Formula & Space group & System & Functional & Remark & Result \\
\hline
NbRuNiAl & I-4m2 & (100) surface, 8.0 Å film & SCAN+rVV10 & doubtful: it includes the strain energy of another functional's geometry & surface energy 2.72 J m⁻² \\
K$_2$Cd$_2$STe$_2$ & C2/m & neutral Te vacancy, 28-atom cell, from the pure elements & DFT (PBEsol) & - & formation energy 2.00 eV \\